Computed values

crystal, system, method, remark, ⟨ECoN⟩ of In, mean In bond distance [Å], mean net atomic charge of In from Bader analysis [e], distance between the two closest In atoms [Å], smallest separation between indium and a vacant oxygen site [Å], mean bond-vector change far from the dopant atoms [Å]
"free-standing Hf0.5Zr0.5O2 slab (parent phase: polar orthorhombic Pca21, orientation: (100), cation layers: 6)", "polarization along c, layer-ordered Hf/Zr, 1×2 surface cell, clean faces, 2 In on Hf sites and 1 O vacancy per 51 Å², dopants in the surface cation layer on the side whose vacuum level was lower in the undoped film", r2SCAN+rVV10, not checked against measurements; the doped film is only metastable, 4.25, 2.064, 1.88, 3.62, 2.45, 0.01